DFT results

Calculations on Hf2Sn3S4Se6 (space group P3m1) (+1.5% biaxial strain in the (0001) plane) with PET-OMat-S+D3(BJ) (machine-learned potential) yield a volume of 24.4 Å³ per atom.
With r2SCAN meta-GGA, we obtain for ordered Ta0.2Nb0.8Ru (space group P2/m, no. 10) a volume of 15.8 Å³ per atom.
With PET-MAD-S 1.6 (machine-learned potential), we obtain for Cd7S6Te (space group R-3m) a volume of 21.2 Å³ per atom.
Calculations on Ta3MoN2 (space group P3m1) (+1.5% biaxial strain in the (0001) plane) with HISS+SOC yield a volume of 13.0 Å³ per atom.
With DFT (PBEsol), we obtain for cubic perovskite SrTaO3 (+3% equibiaxial strain in (110)) a volume of 13.4 Å³ per atom.
With r2SCAN meta-GGA, we obtain for TiCu5 (space group F-43m, no. 216) (+1.5% uniaxial strain parallel to [110]) a volume of 12.6 Å³ per atom.
With PET-MAD-S 1.6 (machine-learned potential), we obtain for AgGe2P3 (space group Cc, no. 9) a volume of 21.1 Å³ per atom.
With r2SCAN meta-GGA, we obtain for NiPd2Fe (space group P4/mmm, no. 123) (+2% equibiaxial strain in (001)) a volume of 13.4 Å³ per atom.